Simulation summary

| Compound | Symmetry | Case | Theory | Result |
|---|---|---|---|---|
| (10-11) Ca2RaAs2 surface | No. 164 | t_film = 11.2 Å | HSE06 | computed direct gap E_g,dir 2.046 eV |
| BiAsSe3 | No. 160 | - | vdW-DF-C09 | computed direct gap E_g,dir 0.252 eV |
| (010) Hg3S2Te surface | No. 9 | t_film = 19.4 Å | r2SCAN | computed direct gap E_g,dir 0.313 eV |
| SiSn | Pnnm | (110) surface, 9.8 Å film, hydrogen-capped | HSE06 | computed direct gap E_g,dir 1.699 eV; surface energy γ relative to the bulk crystal and gas-phase H2 0.426 J m⁻² |
| BaAg2SiSe2Te2 | Fmm2 | (110) surface, 7.3 Å film | HSE06 | computed direct gap E_g,dir 2.492 eV |
| InSnS2Br | No. 11 | free-standing 2D crystal, 1 monolayer | rev-vdW-DF2 | computed direct gap E_g,dir 1.815 eV |
| KAgC2 | P4/mmm | (110) surface, 14.9 Å film | HSE06 | computed direct gap E_g,dir 3.457 eV |
| TlLi2AsS4 | No. 121 | - | PBEsol | computed direct gap E_g,dir 1.328 eV |